{"formula": "K2CuVSe4", "sg": "Fddd", "xc": "r²SCAN+rVV10 shifted to the HSE06 gap", "computed absorption threshold measured from the band-gap energy [eV]": 0.24, "photon energy at which the direct absorption coefficient reaches 10 μm⁻¹ [eV]": 2.30, "direct-transition absorption coefficient α(589 nm) [per μm]": 0.39, "maximum theoretical PV efficiency for a 0.5-micrometer-thick absorber (direct absorption only) [%]": 17.2}
{"formula": "Ag6SeSF2", "sg": "P1", "xc": "r²SCAN shifted to the HSE06 gap", "computed absorption threshold measured from the band-gap energy [eV]": 0.61, "photon energy at which the direct absorption coefficient reaches 10 μm⁻¹ [eV]": 2.48, "direct-transition absorption coefficient α(589 nm) [per μm]": 3.7, "maximum theoretical PV efficiency for a 0.5-micrometer-thick absorber (direct absorption only) [%]": 14.9}
{"formula": "CrTiF6", "sg": "P-1", "xc": "r²SCAN+U shifted to the HSE06 gap", "computed absorption threshold measured from the band-gap energy [eV]": 0.12, "photon energy at which the direct absorption coefficient reaches 10 μm⁻¹ [eV]": 3.10, "direct-transition absorption coefficient α(589 nm) [per μm]": 0.00, "maximum theoretical PV efficiency for a 0.5-micrometer-thick absorber (direct absorption only) [%]": 6.8}
{"formula": "PtGeSe", "sg": "Pca21", "xc": "r²SCAN shifted to the HSE06 gap", "computed absorption threshold measured from the band-gap energy [eV]": 0.63, "photon energy at which the direct absorption coefficient reaches 10 μm⁻¹ [eV]": 1.70, "direct-transition absorption coefficient α(589 nm) [per μm]": 31, "maximum theoretical PV efficiency for a 0.5-micrometer-thick absorber (direct absorption only) [%]": 15.1}
{"formula": "Na3YSc2Te6", "sg": "C2/m", "xc": "r²SCAN shifted to the HSE06 gap + SOC", "computed absorption threshold measured from the band-gap energy [eV]": 0.77, "photon energy at which the direct absorption coefficient reaches 10 μm⁻¹ [eV]": 2.38, "direct-transition absorption coefficient α(589 nm) [per μm]": 2.0, "maximum theoretical PV efficiency for a 0.5-micrometer-thick absorber (direct absorption only) [%]": 11.6}
{"formula": "CuFeTeO6", "sg": "P42nm", "xc": "r²SCAN+U shifted to the HSE06 gap", "computed absorption threshold measured from the band-gap energy [eV]": 0.16, "photon energy at which the direct absorption coefficient reaches 10 μm⁻¹ [eV]": 1.82, "direct-transition absorption coefficient α(589 nm) [per μm]": 15, "maximum theoretical PV efficiency for a 0.5-micrometer-thick absorber (direct absorption only) [%]": 24.6}
{"formula": "AgInSeS", "sg": "Cc", "xc": "r²SCAN+rVV10 shifted to the HSE06 gap", "computed absorption threshold measured from the band-gap energy [eV]": 0.11, "photon energy at which the direct absorption coefficient reaches 10 μm⁻¹ [eV]": 2.58, "direct-transition absorption coefficient α(589 nm) [per μm]": 6.9, "maximum theoretical PV efficiency for a 0.5-micrometer-thick absorber (direct absorption only) [%]": 30.3}
{"formula": "Sn2NbCl8", "sg": "C2/m", "xc": "r²SCAN+rVV10 shifted to the HSE06 gap", "computed absorption threshold measured from the band-gap energy [eV]": 0.19, "photon energy at which the direct absorption coefficient reaches 10 μm⁻¹ [eV]": 2.75, "direct-transition absorption coefficient α(589 nm) [per μm]": 0.23, "maximum theoretical PV efficiency for a 0.5-micrometer-thick absorber (direct absorption only) [%]": 11.4}
{"formula": "Ag2ScAsSe4", "sg": "Imma", "xc": "r²SCAN shifted to the HSE06 gap", "computed absorption threshold measured from the band-gap energy [eV]": 0.89, "photon energy at which the direct absorption coefficient reaches 10 μm⁻¹ [eV]": 1.67, "direct-transition absorption coefficient α(589 nm) [per μm]": 42, "maximum theoretical PV efficiency for a 0.5-micrometer-thick absorber (direct absorption only) [%]": 3.7}
{"formula": "RbGeVTe3", "sg": "P21/m", "xc": "r²SCAN+rVV10 shifted to the HSE06 gap", "computed absorption threshold measured from the band-gap energy [eV]": 0.26, "photon energy at which the direct absorption coefficient reaches 10 μm⁻¹ [eV]": 1.31, "direct-transition absorption coefficient α(589 nm) [per μm]": 22, "maximum theoretical PV efficiency for a 0.5-micrometer-thick absorber (direct absorption only) [%]": 10.1}
{"formula": "FrCuPaS3", "sg": "Cmcm", "xc": "r²SCAN+rVV10 shifted to the HSE06 gap", "computed absorption threshold measured from the band-gap energy [eV]": 0.02, "photon energy at which the direct absorption coefficient reaches 10 μm⁻¹ [eV]": 4.13, "direct-transition absorption coefficient α(589 nm) [per μm]": 0.00, "maximum theoretical PV efficiency for a 0.5-micrometer-thick absorber (direct absorption only) [%]": 15.6}
{"formula": "K2P3", "sg": "Fmmm", "xc": "r²SCAN+rVV10 shifted to the HSE06 gap", "computed absorption threshold measured from the band-gap energy [eV]": 0.41, "photon energy at which the direct absorption coefficient reaches 10 μm⁻¹ [eV]": 2.11, "direct-transition absorption coefficient α(589 nm) [per μm]": 9.9, "maximum theoretical PV efficiency for a 0.5-micrometer-thick absorber (direct absorption only) [%]": 20.9}
{"formula": "CsFeHfS3", "sg": "P-1", "xc": "r²SCAN shifted to the HSE06 gap", "computed absorption threshold measured from the band-gap energy [eV]": 0.08, "photon energy at which the direct absorption coefficient reaches 10 μm⁻¹ [eV]": 1.59, "direct-transition absorption coefficient α(589 nm) [per μm]": 12, "maximum theoretical PV efficiency for a 0.5-micrometer-thick absorber (direct absorption only) [%]": 25.9}
{"formula": "C10H12N2O", "sg": "P-1", "xc": "r²SCAN+rVV10 shifted to the HSE06 gap", "computed absorption threshold measured from the band-gap energy [eV]": 0.14, "photon energy at which the direct absorption coefficient reaches 10 μm⁻¹ [eV]": 3.79, "direct-transition absorption coefficient α(589 nm) [per μm]": 0.00, "maximum theoretical PV efficiency for a 0.5-micrometer-thick absorber (direct absorption only) [%]": 0.3}
{"formula": "C8H20I4N2O2Pb", "sg": "C2/c", "xc": "r²SCAN+rVV10 shifted to the HSE06 gap", "computed absorption threshold measured from the band-gap energy [eV]": 0.01, "photon energy at which the direct absorption coefficient reaches 10 μm⁻¹ [eV]": 2.91, "direct-transition absorption coefficient α(589 nm) [per μm]": 0.00, "maximum theoretical PV efficiency for a 0.5-micrometer-thick absorber (direct absorption only) [%]": 12.6}
{"formula": "NH4I3", "sg": "Pnma", "xc": "r²SCAN+rVV10 shifted to the HSE06 gap", "computed absorption threshold measured from the band-gap energy [eV]": 0.07, "photon energy at which the direct absorption coefficient reaches 10 μm⁻¹ [eV]": 2.70, "direct-transition absorption coefficient α(589 nm) [per μm]": 0.00, "maximum theoretical PV efficiency for a 0.5-micrometer-thick absorber (direct absorption only) [%]": 9.4}
{"formula": "Ba4P2O", "sg": "I4/mmm", "xc": "r²SCAN+rVV10 shifted to the HSE06 gap", "computed absorption threshold measured from the band-gap energy [eV]": 0.03, "photon energy at which the direct absorption coefficient reaches 10 μm⁻¹ [eV]": 2.45, "direct-transition absorption coefficient α(589 nm) [per μm]": 7.6, "maximum theoretical PV efficiency for a 0.5-micrometer-thick absorber (direct absorption only) [%]": 31.4}
{"formula": "cesium arsenic bromide", "sg": "P-3m1", "xc": "r²SCAN+rVV10 shifted to the HSE06 gap", "computed absorption threshold measured from the band-gap energy [eV]": 0.05, "photon energy at which the direct absorption coefficient reaches 10 μm⁻¹ [eV]": 2.91, "direct-transition absorption coefficient α(589 nm) [per μm]": 0.00, "maximum theoretical PV efficiency for a 0.5-micrometer-thick absorber (direct absorption only) [%]": 10.2}
{"formula": "magnesium telluride", "sg": "P4/nmm", "xc": "r²SCAN+rVV10 shifted to the HSE06 gap", "computed absorption threshold measured from the band-gap energy [eV]": 0.63, "photon energy at which the direct absorption coefficient reaches 10 μm⁻¹ [eV]": 3.72, "direct-transition absorption coefficient α(589 nm) [per μm]": 0.00, "maximum theoretical PV efficiency for a 0.5-micrometer-thick absorber (direct absorption only) [%]": 2.7}
{"formula": "indium tellurate", "sg": "P42/mnm", "xc": "r²SCAN shifted to the HSE06 gap", "computed absorption threshold measured from the band-gap energy [eV]": 0.78, "photon energy at which the direct absorption coefficient reaches 10 μm⁻¹ [eV]": 4.39, "direct-transition absorption coefficient α(589 nm) [per μm]": 0.00, "maximum theoretical PV efficiency for a 0.5-micrometer-thick absorber (direct absorption only) [%]": 2.1}
{"formula": "AgMgF6", "sg": "P-1", "xc": "r²SCAN shifted to the HSE06 gap", "computed absorption threshold measured from the band-gap energy [eV]": 0.04, "photon energy at which the direct absorption coefficient reaches 10 μm⁻¹ [eV]": 3.24, "direct-transition absorption coefficient α(589 nm) [per μm]": 0.00, "maximum theoretical PV efficiency for a 0.5-micrometer-thick absorber (direct absorption only) [%]": 14.8}
{"formula": "Li4Sr3Sn2N6", "sg": "C2/m", "xc": "r²SCAN shifted to the HSE06 gap", "computed absorption threshold measured from the band-gap energy [eV]": 0.12, "photon energy at which the direct absorption coefficient reaches 10 μm⁻¹ [eV]": 3.47, "direct-transition absorption coefficient α(589 nm) [per μm]": 0.00, "maximum theoretical PV efficiency for a 0.5-micrometer-thick absorber (direct absorption only) [%]": 10.2}
{"formula": "Li4FeW3O12", "sg": "P2", "xc": "r²SCAN+U shifted to the HSE06 gap", "computed absorption threshold measured from the band-gap energy [eV]": 0.14, "photon energy at which the direct absorption coefficient reaches 10 μm⁻¹ [eV]": 4.34, "direct-transition absorption coefficient α(589 nm) [per μm]": 0.00, "maximum theoretical PV efficiency for a 0.5-micrometer-thick absorber (direct absorption only) [%]": 13.6}
{"formula": "Mg2Si2As3P", "sg": "C2", "xc": "r²SCAN shifted to the HSE06 gap", "computed absorption threshold measured from the band-gap energy [eV]": 0.83, "photon energy at which the direct absorption coefficient reaches 10 μm⁻¹ [eV]": 3.07, "direct-transition absorption coefficient α(589 nm) [per μm]": 0.013, "maximum theoretical PV efficiency for a 0.5-micrometer-thick absorber (direct absorption only) [%]": 6.7}
{"formula": "Cs2TlPu3O12", "sg": "C2/m", "xc": "r²SCAN shifted to the HSE06 gap", "computed absorption threshold measured from the band-gap energy [eV]": 0.07, "photon energy at which the direct absorption coefficient reaches 10 μm⁻¹ [eV]": 2.39, "direct-transition absorption coefficient α(589 nm) [per μm]": 0.00, "maximum theoretical PV efficiency for a 0.5-micrometer-thick absorber (direct absorption only) [%]": 17.9}
{"formula": "Cu2CdSn3S8", "sg": "R-3m", "xc": "r²SCAN shifted to the HSE06 gap", "computed absorption threshold measured from the band-gap energy [eV]": 0.23, "photon energy at which the direct absorption coefficient reaches 10 μm⁻¹ [eV]": 2.27, "direct-transition absorption coefficient α(589 nm) [per μm]": 5.1, "maximum theoretical PV efficiency for a 0.5-micrometer-thick absorber (direct absorption only) [%]": 22.5}
{"formula": "CrCoSi", "sg": "Pnma", "xc": "r²SCAN shifted to the HSE06 gap", "computed absorption threshold measured from the band-gap energy [eV]": 0.35, "photon energy at which the direct absorption coefficient reaches 10 μm⁻¹ [eV]": 1.38, "direct-transition absorption coefficient α(589 nm) [per μm]": 71, "maximum theoretical PV efficiency for a 0.5-micrometer-thick absorber (direct absorption only) [%]": 13.7}
{"formula": "tungsten tetrabromide oxide", "sg": "I4/m", "xc": "r²SCAN shifted to the HSE06 gap + SOC", "computed absorption threshold measured from the band-gap energy [eV]": 0.02, "photon energy at which the direct absorption coefficient reaches 10 μm⁻¹ [eV]": 1.86, "direct-transition absorption coefficient α(589 nm) [per μm]": 29, "maximum theoretical PV efficiency for a 0.5-micrometer-thick absorber (direct absorption only) [%]": 31.3}
{"formula": "Cu2Al2Se3S", "sg": "C2", "xc": "r²SCAN shifted to the HSE06 gap", "computed absorption threshold measured from the band-gap energy [eV]": 0.18, "photon energy at which the direct absorption coefficient reaches 10 μm⁻¹ [eV]": 3.73, "direct-transition absorption coefficient α(589 nm) [per μm]": 0.00, "maximum theoretical PV efficiency for a 0.5-micrometer-thick absorber (direct absorption only) [%]": 9.9}
{"formula": "Ag2BiAlS4", "sg": "Pmn21", "xc": "r²SCAN shifted to the HSE06 gap + SOC", "computed absorption threshold measured from the band-gap energy [eV]": 0.27, "photon energy at which the direct absorption coefficient reaches 10 μm⁻¹ [eV]": 2.20, "maximum theoretical PV efficiency for a 0.5-micrometer-thick absorber (direct absorption only) [%]": 19.0}
{"formula": "Tl4CeS4", "sg": "C2/m", "xc": "r²SCAN+rVV10 shifted to the HSE06 gap", "computed absorption threshold measured from the band-gap energy [eV]": 0.50, "photon energy at which the direct absorption coefficient reaches 10 μm⁻¹ [eV]": 2.48, "direct-transition absorption coefficient α(589 nm) [per μm]": 2.8, "maximum theoretical PV efficiency for a 0.5-micrometer-thick absorber (direct absorption only) [%]": 17.9}
{"formula": "Ra2PoSe2", "sg": "I4/mmm", "xc": "r²SCAN shifted to the HSE06 gap + SOC", "computed absorption threshold measured from the band-gap energy [eV]": 0.61, "photon energy at which the direct absorption coefficient reaches 10 μm⁻¹ [eV]": 2.77, "direct-transition absorption coefficient α(589 nm) [per μm]": 0.91, "maximum theoretical PV efficiency for a 0.5-micrometer-thick absorber (direct absorption only) [%]": 14.2}